Calculated properties

BEEF-vdW run on tetragonal hafnium vanadium carbide Hf2V2C3 (I4/mmm, No. 139) finished: density of states within about 0.2 eV of the Fermi level = 0.790 states/eV per atom
PET-OMat-S (machine-learned potential) run on tetragonal Cu3AsTe4 (I-42m, No. 121), [100] axis strained uniaxially by +1% finished: volume = 27.2 Å³/atom
PBEsol run on orthorhombic ordered Cs0.5Li0.5CuBr2 (I222, No. 23), [100] axis strained uniaxially by +0.5% finished: lowest optical phonon at the zone centre (negative if imaginary) = 15.32 cm⁻¹, mean electronic relative permittivity = 3.347, long-wavelength refractive index (mean over directions) = 1.829
r²SCAN run on orthorhombic ordered Ta0.5Nb1.5Ni (Fmm2, No. 42) finished: density of states within about 0.2 eV of the Fermi level = 1.039 states/eV per atom
BEEF-vdW run on rhombohedral Sr2SbCl (R-3m, No. 166) finished: hole mass (harmonic mean over directions) = 0.542 m_e, shear modulus (Hill average) = 11.44 GPa, Young's modulus (Hill average) = 29.21 GPa, elastic constant C11 = 44.64 GPa, elastic constant C12 = 17.91 GPa
HSE06 run on In3Ga2P2Bi3 (C2) finished: computed band gap = 0.00 eV
r²SCAN run on LaPbSbO6 (P312), at 15 GPa finished: volume = 13.5 Å³/atom
PET-OMat-S (machine-learned potential) run on orthorhombic magnesium mercury sulfide MgHg2S3 (Imm2, No. 44) finished: volume = 25.6 Å³/atom
TPSSh run on rhombohedral scandium tungsten oxide Sc6WO12 (R-3, No. 148), [1-100], [0001] shear strain component = +5.4% finished: computed smallest direct gap = 4.333 eV
SevenNet-l3i5 (machine-learned potential) run on orthorhombic strontium cadmium oxide Sr2CdO3 (Imm2, No. 44), +0.8% biaxial strain parallel to (001) (remark: without LO-TO splitting) finished: highest zone-center phonon = 426 cm-1
r²SCAN run on CrCu5 (Cmmm) (remark: not the ground state) finished: volume = 12.1 Å³/atom
TM run on cubic Mg-Ir-In compound MgIr2In (Fm-3m, No. 225) finished: formation energy = -0.25 eV/atom
LAK run on rhombohedral barium strontium oxide BaSr3O3 (R3m, No. 160) finished: computed band gap = 0.71 eV
PBEsol run on monoclinic ordered SrGe2Sb1.5As0.5 (Cm, No. 8) finished: mean distance from the Ge site to its first shell of neighbours = 2.847 Å
rMS-RPBEl run on VNb2CN2 (Amm2) (remark: doubtful: it includes the strain energy of another functional's geometry) finished: formation energy = -0.72 eV/atom
r²SCAN run on WC-type NbN (P-6m2), at 7.5 GPa finished: lattice constant a = 2.930 Å, lattice constant c = 2.859 Å, density = 8.353 g/cm³, mean distance to the nearest neighbour = 2.215 Å, shortest distance from N to its first shell of neighbours = 2.215 Å, longest distance from N to its first shell of neighbours = 2.215 Å [lab value: NbN (NaCl type, Fm-3m) at ambient pressure: density 8.4 g/cm³; NbN (WC type, P-6m2) at ambient pressure: a = 2.95 Å (Nb-rich limit of homogeneity range)]